Simulation summary

[ωB97X-D3(BJ)] ligand-exchange pathway from ScH2Br + AlH3 to ScH3 + AlH2Br in the gas phase: Sc-Br distance (reacting bond in the first reactant) = 2.44 Å, Sc-Br Mayer bond order (reacting bond in the first reactant) = 1.01, Hirshfeld charge on the Sc in the first reactant = 0.69 e, Al-H distance (reacting bond in the second reactant) = 1.59 Å, Al-H Mayer bond order (reacting bond in the second reactant) = 0.95, Hirshfeld charge on the Al in the second reactant = 0.49 e